- zincblende CuBr, uniaxial strain ε = +1% along [111]: PET-OMAD-S (machine-learned potential) E(ε) − E(0) 0.302 meV/atom, uniaxial stress σ (positive in tension) 0.442 GPa
- rhombohedral ZnSiO3 (space group No. 155), biaxial ε_∥ = +1%, (0001) plane: rigid-ion Morse (force field) E(ε) − E(0) 2.608 meV/atom, average in-plane normal stress (+ tensile, − compressive) 4.575 GPa
- trigonal SiGe (space group No. 156), biaxial ε_∥ = -1%, (10-10) plane: DFT-PBEsol E(ε) − E(0) 2.497 meV/atom, average in-plane normal stress (+ tensile, − compressive) -1.853 GPa
- monoclinic HfZr2N3 (space group No. 8), uniaxial strain ε = -1.2% along [001]: PET-OMAD-S (machine-learned potential) E(ε) − E(0) 1.866 meV/atom, uniaxial stress σ (positive in tension) -4.380 GPa
- rhombohedral BiAlO3 (space group No. 160), biaxial ε_∥ = +3%, (0001) plane: PET-OMat-S (machine-learned potential) E(ε) − E(0) 20.84 meV/atom, average in-plane normal stress (+ tensile, − compressive) 9.098 GPa
- trigonal ZrTiS4 (space group No. 164), biaxial ε_∥ = -1.2%, (0001) plane: MACE-MPA-0+D3(BJ) (machine-learned potential) E(ε) − E(0) 3.302 meV/atom, average in-plane normal stress (+ tensile, − compressive) -2.187 GPa
- orthorhombic W3Mo2 (space group No. 69), biaxial ε_∥ = -1%, (001) plane: EAM (force field) E(ε) − E(0) 5.315 meV/atom, average in-plane normal stress (+ tensile, − compressive) -5.492 GPa
- rhombohedral AlCu (space group No. 166), +2.4% equibiaxial strain in (10-10), other strain components zero: PET-MAD-S 1.6 (machine-learned potential) E(ε) − E(0) 11.68 meV/atom, average in-plane normal stress (+ tensile, − compressive) 5.518 GPa
- hexagonal AlBNP (space group No. 187), uniaxial strain ε = +3% along [11-20]: PBE+D3(BJ) E(ε) − E(0) 14.41 meV/atom, uniaxial stress σ (positive in tension) 10.85 GPa
- GeP, sheet, +1.5% biaxial strain in its plane: PET-OMAD-S (machine-learned potential) E(ε) − E(0) 3.864 meV/atom, average in-plane stress (tensile positive) 1.334 N/m
- trigonal Sn3STe2 (space group No. 164), uniaxial strain ε = -2% along [0001]: DFT-PBE E(ε) − E(0) 1.705 meV/atom, uniaxial stress σ (positive in tension) -0.873 GPa
- BiSbI6, 2D sheet, uniaxially strained by +1% along a shortest lattice vector: PET-OMat-S (machine-learned potential) E(ε) − E(0) 0.205 meV/atom, σ_2D (uniaxial, tensile positive) 0.098 N/m
- ScIn3O6 (space group P-3m1), +1.6% uniaxial strain along [11-20]: DFT-PBE E(ε) − E(0) 1.194 meV/atom, uniaxial stress σ (positive in tension) 1.817 GPa
- monoclinic SnGeO4 (space group No. 14), biaxial ε_∥ = +0.75%, (100) plane: rigid-ion Morse (force field) E(ε) − E(0) 1.657 meV/atom, average in-plane normal stress (+ tensile, − compressive) 3.309 GPa
- trigonal KAlMo2O8 (space group No. 164), biaxial ε_∥ = -2.4%, (0001) plane: DFT-PBE E(ε) − E(0) 10.53 meV/atom, average in-plane normal stress (+ tensile, − compressive) -4.112 GPa
- ilmenite-type KSbO3, shear strain of +2.25% between the [0001] and [11-20] directions: MACE-MPA-0 (machine-learned potential) E(ε) − E(0) 0.566 meV/atom, shear stress 0.507 GPa
- SrLaCuO4 (space group Cmmm), -1.6% biaxial strain in the (001) plane: PET-OMAD-S (machine-learned potential) E(ε) − E(0) 4.360 meV/atom, average in-plane normal stress (+ tensile, − compressive) -3.376 GPa
- rhombohedral WMoS4 (space group No. 160), biaxial ε_∥ = +3%, (0001) plane: PET-OMat-S+D3(BJ) (machine-learned potential) E(ε) − E(0) 25.43 meV/atom, average in-plane normal stress (+ tensile, − compressive) 7.492 GPa
- rhombohedral ScInY2O6 (space group No. 146), biaxial ε_∥ = -3%, (10-10) plane: DFT-PBEsol E(ε) − E(0) 16.85 meV/atom, average in-plane normal stress (+ tensile, − compressive) -6.688 GPa
- rhombohedral Al2AsSb (space group No. 160), biaxial ε_∥ = +0.75%, (0001) plane: DFT-r2SCAN E(ε) − E(0) 1.245 meV/atom, average in-plane normal stress (+ tensile, − compressive) 1.031 GPa
- tetragonal HfZrN2 (space group No. 123), uniaxial strain ε = -1.5% along [110]: SevenNet-l3i5 (machine-learned potential) E(ε) − E(0) 3.798 meV/atom, uniaxial stress σ (positive in tension) -6.930 GPa
- orthorhombic ZrSi2O6 (space group No. 21), +3.6% equibiaxial strain in (001), other strain components zero: DFT-PBE E(ε) − E(0) 28.05 meV/atom, average in-plane normal stress (+ tensile, − compressive) 7.152 GPa
- trigonal AgCu2Au (space group No. 156), biaxial ε_∥ = +2.4%, (10-10) plane: DFT-PBEsol (remark: doubtful) E(ε) − E(0) 8.712 meV/atom, average in-plane normal stress (+ tensile, − compressive) 4.541 GPa
- tetragonal Fe5Co3Pt2 (space group No. 123), biaxial ε_∥ = -2%, (001) plane: MACE-MPA-0 (machine-learned potential) E(ε) − E(0) 5.260 meV/atom, average in-plane normal stress (+ tensile, − compressive) -3.345 GPa
- trigonal SrMg2Bi2 (space group No. 164), uniaxial strain ε = +2.4% along [11-20]: PET-OMAD-S+D3(BJ) (machine-learned potential) E(ε) − E(0) 2.804 meV/atom, uniaxial stress σ (positive in tension) 1.294 GPa
- trigonal HfSn3Se8 (space group No. 164), biaxial ε_∥ = -2.4%, (0001) plane: PBE+D3(BJ) E(ε) − E(0) 10.92 meV/atom, average in-plane normal stress (+ tensile, − compressive) -2.978 GPa
- tetragonal Cu2ZnSnS4 (space group No. 121), biaxial ε_∥ = -0.8%, (001) plane: DFT-PBE E(ε) − E(0) 0.752 meV/atom, average in-plane normal stress (+ tensile, − compressive) -0.660 GPa
- monoclinic NaCO2 (space group No. 14), uniaxial strain ε = +1% along [010]: PET-OMAD-S (machine-learned potential) E(ε) − E(0) 0.273 meV/atom, uniaxial stress σ (positive in tension) 0.758 GPa
- rhombohedral Ni4GeSi3 (space group No. 146), +1% equibiaxial strain in (0001), other strain components zero: SevenNet-l3i5 (machine-learned potential) E(ε) − E(0) 2.533 meV/atom, average in-plane normal stress (+ tensile, − compressive) 3.268 GPa
- orthorhombic InAlSb2 (space group No. 38), shear strain of +4.5% between the [100] and [010] directions: DFT-r2SCAN (remark: doubtful) E(ε) − E(0) 4.896 meV/atom
- orthorhombic NbTi3O8 (space group No. 25), biaxial ε_∥ = +1.2%, (010) plane: MACE-MPA-0 (machine-learned potential) E(ε) − E(0) 2.328 meV/atom, average in-plane normal stress (+ tensile, − compressive) 1.692 GPa
- trigonal Cd6S3SeTe2 (space group No. 156), +3% equibiaxial strain in (11-20), other strain components zero: PET-OMat-S (machine-learned potential) E(ε) − E(0) 15.66 meV/atom, average in-plane normal stress (+ tensile, − compressive) 2.619 GPa